Calculated properties

| crystal | space group | case | method | remark | result |
|---|---|---|---|---|---|
| CH2CH2CH2CHCHCH ring adsorbed on W(110) | - | - | optB88-vdW//rev-vdW-DF2 | the same calculation in rev-vdW-DF2 missed its lab check | formation energy ΔEf with respect to gaseous CH4 and H2 3.80 eV |
| nitrogen substituting for oxygen in amorphous indium gallium zinc oxide (In:Ga:Zn = 4:1:1) | - | parent site O, CN = 3: Ga 1.82 Å, In 2.11 Å, In 2.17 Å, Fermi level: CBM, references: ½N2, ½O2 | DD-PBE0 | a learned potential made the glass; not checked against measurements, and a related check on crystals missed; a single hole may be bound too weakly; one site in one model | defect formation energy E^f[X^q] for q = 0 4.79 eV |
| N_O defect in amorphous InGaZnO4 | - | host O site with Ga/In/Zn/Zn neighbours originally at 1.86/2.17/2.18/2.19 Å, EF at CB minimum, w.r.t. ½N2 and ½O2 | HISS | a learned potential made the glass; not checked against measurements, and a related check on crystals missed; a single hole may be bound too weakly; one site in one model | defect formation energy E^f[X^q] for q = 0 4.49 eV |
| cyclo-[C(C(CH)(CH3))CHCHC(CH3)CHCH] on Ru(0001) | - | - | rev-vdW-DF2 | this method missed its lab check | formation energy ΔEf with respect to gaseous CH4 and H2 6.37 eV |
| CH2C(CH)OH/Ni(111) | - | - | rev-vdW-DF2 | this method missed its lab check | ΔEf (vs. CH4(g), H2O(g), H2(g)) 3.01 eV |
| CF/Co(0001) | - | - | r2SCAN+rVV10//rev-vdW-DF2 | the same calculation in rev-vdW-DF2 missed its lab check | ΔEf (vs. CH4(g), HF(g), H2(g)) 2.03 eV |
| N2_i molecule in a-In-Ga-Zn-O at an In:Ga:Zn atomic ratio of 4:2:3 | - | relative to N2 gas with EF at the conduction band minimum, for a void-adjacent site whose q = 0 configuration is molecular N2 with neither N metal-bound | DD-PBE0 | a learned potential made the glass; not checked against measurements; without dispersion; one site in one model | defect formation energy E^f[X^q] for q = 0 2.34 eV |
| adsorbed Al(N(CH3)2)3F on the Al–Ir-terminated (110) surface of IrAl | - | - | RPBE//rev-vdW-DF2 | the same calculation in rev-vdW-DF2 missed its lab check | formation energy relative to Al(s), CH4(g), NH3(g), HF(g) and H2(g) 5.01 eV |
| HCOO adsorbed on Mo(110) precovered with 5.3 Br per nm² | - | 1.12 nm² cell | r2SCAN+rVV10//rev-vdW-DF2 | the same calculation in rev-vdW-DF2 missed its lab check on clean surfaces; the layer rearranges into a higher form than its reference, and a lower one may exist | ΔEf (vs. H2O(g), CH4(g), H2(g)) 0.54 eV; shift in adsorption energy vs. the clean surface (positive if weaker) 0.65 eV |
| CH2CCH adsorbed on Si-terminated TaSi2(10-12) | - | - | rev-vdW-DF2 | this method missed its lab check; the surface itself rearranges | formation energy ΔEf with respect to gaseous CH4 and H2 2.83 eV |
| SiN(C(CH3)(NCH3))(CH3) adsorbed on Si-terminated IrSi(011) (axes b < a < c) | - | - | RPBE//rev-vdW-DF2 | the same calculation in rev-vdW-DF2 missed its lab check | formation energy relative to CH4(g), NH3(g), SiH4(g) and H2(g) 3.35 eV |
| B2/Ir(211) | - | - | optB88-vdW//rev-vdW-DF2 | the same calculation in rev-vdW-DF2 missed its lab check | formation energy ΔEf with respect to gaseous BH3 and H2 -2.89 eV |
| Ti2AlC | P6_3/mmc | neutral missing Al atom | r2SCAN meta-GGA | not checked against measurements | formation energy referenced to bulk Al 3.04 eV |
| CNH2 adsorbed on the (110) facet of Mo3Si with Si as the terminating layer | - | - | rev-vdW-DF2 | this method missed its lab check | ΔEf (vs. CH4(g), NH3(g), H2(g)) 1.47 eV |
| adsorbed Al(CH3CH(CH2)CH3)3F on the Al–Rh-terminated (110) surface of RhAl | - | - | RPBE//rev-vdW-DF2 | the same calculation in rev-vdW-DF2 missed its lab check | reaction energy to form it from solid aluminum and gaseous CH4, HF and H2 8.96 eV |
| PH2 on CsCl-type RuSi(110) terminated by both Ru and Si | - | - | rev-vdW-DF2 | this method missed its lab check | formation energy ΔEf with respect to gaseous PH3 and H2 -1.40 eV |
| a-In-Ga-Zn-O (In:Ga:Zn = 5:1:3) containing an Cl_i defect | - | mean over sites, Fermi level at the conduction band minimum, against ½Cl2 | DD-PBE0 | a learned potential made the glass; not checked against measurements | defect formation energy E^f[X^q] for q = -1 -0.70 eV |
| CH3CNCH2/θ-CuAl2(001) (Al-terminated) | - | - | rev-vdW-DF2 | this method missed its lab check | ΔEf (vs. CH4(g), NH3(g), H2(g)) 2.58 eV |
| oxygen vacancy (V_O) in the vicinity of the Al2O3/Ge(001) interface | - | 3.5 Å into the amorphous Al2O3 from interface 1, the upper (001) face of Ge against Al2O3, at a site bonded to 3 Al, Fermi level at the VBM of Ge, against O2 molecules | HISS | one site in one model; includes a wider rearrangement of the stack; not converged with the cell's size; a lower structure may be missing; not checked against measurements | E^f (q = +2) 3.08 eV |
| F-for-O substitution in amorphous Ga-Zn oxide with 2 Ga to every 1 Zn | - | O site, pre-defect bonds 1.85/1.92 Å to Ga and 2.20/2.24 Å to Zn, EF = EC, vs. ½F2 and ½O2 | DD-PBE0 | a learned potential made the glass; not checked against measurements; one site in one model; may include the glass's own relaxation | defect formation energy E^f[X^q] for q = +1 0.40 eV |
| cyclo[CH2CH2CH2CH2CH] adsorbed on N-terminated ε-TaN(10-11) | - | - | r2SCAN+rVV10//rev-vdW-DF2 | the same calculation in rev-vdW-DF2 missed its lab check | formation energy ΔEf with respect to gaseous CH4 and H2 2.88 eV |
| SiH3 coadsorbed with a pre-existing Cp adlayer (1.3 per nm²) on Ni/Si-terminated NiSi(111) | - | surface cell area 1.54 nm² | optB88-vdW//rev-vdW-DF2 | the same calculation in rev-vdW-DF2 missed its lab check on clean surfaces | formation energy ΔEf with respect to gaseous SiH4 and H2 -0.94 eV |
| Rh(CO)2* on the Si-terminated RhSi(011) surface (MnP structure type, axes b < a < c) | - | - | optB88-vdW//rev-vdW-DF2 | the same calculation in rev-vdW-DF2 missed its lab check | reaction energy to form it from solid rhodium and gaseous CH4, H2O and H2 2.06 eV |
| O vacancy near the amorphous SiO2/amorphous InGaZnO4 interface | - | 4.3 Å into the a-InGaZnO4 layer from interface 2, bonded to 4 Zn, EF at EV(a-InGaZnO4), reference: O2 molecules | HSE06 hybrid DFT | one site in one model; a nearby site is lower; a lower state of another sort isn't counted; not converged with the cell's size; a lower structure may be missing; not checked against measurements | E^f (q = +2) -1.72 eV |
| Cl-for-O substitution in amorphous Ga-Zn oxide with 1 Ga to every 5 Zn | - | O site with Zn nearest neighbors at 1.82, 2.05, 2.12 and 2.18 Å before doping, EC − EF = 0, energies referred to ½Cl2 and ½O2 | HSE06 (relaxed in HSE06) | a learned potential made the glass; not checked against measurements; one site in one model | defect formation energy E^f[X^q] for q = +1 1.28 eV |
| interstitial O in amorphous In-Zn-O with an In/Zn atomic ratio of 2/1 | - | at a site where it rests at charge 0 as a peroxide ion, with O bonded to Zn at 2.03 Å, In at 2.18 Å, Zn at 2.44 Å, and O bonded to Zn at 2.09 Å, In at 2.28 Å, In at 2.56 Å, Fermi level at the conduction band minimum, against ½O2 | DD-PBE0 | a learned potential made the glass; not checked against measurements, and a related check on crystals missed; one site in one model | defect formation energy E^f[X^q] for q = 0 0.66 eV; defect formation energy E^f[X^q] for q = -2 -0.60 eV |
| acac adsorbed on Si-terminated PtSi(011) (axes b < a < c) | - | acac: acetylacetonate | rev-vdW-DF2 | this method missed its lab check | ΔEf (vs. CH4(g), H2O(g), H2(g)) 3.38 eV |
| a-In-Ga-Zn-O (In:Ga:Zn = 1:4:1) containing an H_i defect | - | mean across 6 OH sites, each with 1 In and 1 Ga next to its O, Fermi level at the bottom of the conduction band, with respect to ½H2 | HSE06 hybrid DFT | a learned potential made the glass; not checked against measurements | defect formation energy E^f[X^q] for q = +1 -0.50 eV |
| a-In-Ga-Zn-O (In:Ga:Zn = 2:1:1) containing an O_i defect | - | where, in charge state 0, a peroxide bond joins an O lying 2.01 Å from Ga and 2.18 Å from In to an O lying 2.20, 2.21 and 2.60 Å from three In atoms, EF at the conduction band bottom, referenced to half the energy of O2 | r2SCAN meta-GGA | a learned potential made the glass; not checked against measurements, and a related check on crystals missed; one site in one model | defect formation energy E^f[X^q] for q = 0 0.70 eV; defect formation energy E^f[X^q] for q = -2 -0.22 eV |
| nitrogen vacancy (V_N) in the vicinity of the Si4O5N2/Si(001) interface | - | d = 1.7 Å into a-Si4O5N2 from interface 1, 3 Si nearest neighbors, EF − EV(Si) = 0, N2-molecule chemical potential | HSE06 hybrid DFT | one site in one model; not converged with the cell's size; not checked against measurements | E^f (q = -1) 5.11 eV |
| CH3O on the Sc/Si-terminated ScSi(010) surface (c < a < b setting) | - | - | RPBE//rev-vdW-DF2 | the same calculation in rev-vdW-DF2 missed its lab check | ΔEf (vs. CH4(g), H2O(g), H2(g)) -0.10 eV |
| Mo(CO)3 adsorbate on the mixed molybdenum/nitrogen termination of beta-Mo2N(001) | - | - | r2SCAN+rVV10//rev-vdW-DF2 | the same calculation in rev-vdW-DF2 missed its lab check; some starts fell apart, so it may be short-lived | reaction energy to form it from solid molybdenum and gaseous CH4, H2O and H2 4.40 eV |